compound; theory; remark; rate per path of hopping in the easiest direction (25 °C) [s⁻¹]; rate per path of hopping in the easiest direction (100 °C) [s⁻¹]; rate per path of hopping in the easiest direction (250 °C) [s⁻¹]; rate per path of hopping in the easiest direction (400 °C) [s⁻¹]
isolated Ru adatom on Cu(111) with 25% Pd in the top layer; transition-state theory on r²SCAN+rVV10; "not checked against measurements; the added element's arrangement is assumed"; 3e+08; 1.7e+09; 1.2e+10; 3.5e+10
isolated Cu adatom on Ru(0001) with 25% In in the top layer; transition-state theory on PBEsol; "not checked against measurements; the added element's arrangement is assumed"; 44; 6200; 1.8e+06; 4.1e+07
a single Mo adatom on Mo(110) under 1.5% of biaxial tension; transition-state theory on r²SCAN+rVV10; not checked against measurements; 180; 19000; 3.7e+06; 6.8e+07